Q: What does ωB97X-D3(BJ) give for gaseous AlMe2(vinyl) (name: dimethyl(vinyl)aluminium)?
A: The shortest centre–ligand Al–C bond distance is 1.947 Å, the maximum centre-to-ligand Al–C distance is 1.953 Å, the smallest carbon–aluminum–carbon angle is 117 deg and the ∠(C–Al–C)_max is 122 deg.

Task: estimate the ωB97X-D3(BJ) result for gaseous AlMeEt (name: ethyl(methyl)aluminium).
Answer: shortest centre–ligand Al–C bond distance 1.972 Å, maximum centre-to-ligand Al–C distance 1.978 Å and C–Al–C valence angle 116 deg

Task: estimate the ωB97X-D3(BJ) result for gaseous AlMe2(OiPr)⁻ (doublet, anion of: isopropoxodimethylaluminium (DMAI)) (remark: the ion is at best metastable).
Answer: shortest centre–ligand Al–C bond distance 1.999 Å, maximum centre-to-ligand Al–C distance 2.010 Å, d(Al–O) 1.778 Å, C–Al–C valence angle 113 deg, θ_min(C–Al–O) 107 deg and ∠(C–Al–O)_max 110 deg

Task: estimate the PBE0-D3(BJ) result for gaseous Al(C2H5)2Cp.
Answer: closest aluminum-carbon contact between central atom and ligand 1.981 Å, longest center-to-ligand Al-C distance 2.32 Å, q_IAO(Al) of the central atom 1.11 e and Bader charge of the central Al atom 2.31 e